{"formula": "Ba2AlSi3", "sg": "P-6m2", "xc": "linear response in PBEsol", "λ": 0.89}
{"formula": "K2Hg7", "sg": "P-3m1", "xc": "linear response in PBEsol", "λ": 0.74}
{"formula": "AlB3", "sg": "R-3m", "xc": "linear response in PBEsol", "λ": 0.67}
{"formula": "LuAgPb", "sg": "F-43m", "xc": "linear response in PBEsol", "λ": 0.10}